Q: What does rev-vdW-DF2 give for MoSSe (P6̄m2, No. 187) (uniaxial [112̄0] strain of +3%)?
A: The lattice constant a is 3.239 Å, the lattice constant c is 12.61 Å, the density is 5.893 g/cm³, the mean distance to the nearest neighbour is 2.467 Å, the shortest distance from S to its first shell of neighbours is 2.416 Å and the longest distance from S to its first shell of neighbours is 2.443 Å.